1. Zr5Sn2C3 (R-3m), (01-12) surface: r2SCAN surface energy γ 1.69 J m⁻²
2. Cu2InGaSe4 (I-4, no. 82), (101) surface plane: r2SCAN surface energy γ 0.43 J m⁻²
3. Cu2MnTe2 (F-43m), (110) surface: r2SCAN surface energy γ 0.40 J m⁻²
4. LiAg7Cr8Hf8S32 (Fmm2, no. 42), (111) surface plane: r2SCAN surface energy γ 0.79 J m⁻²